Q: What does derived from r2SCAN and from the RPA on formation and cohesion (on r2SCAN's orbitals) give for tricopper silicide (space group P6_3/mmc)?
A: The −ΔHf per unit volume (RPA) is 0.29 kJ/cm³.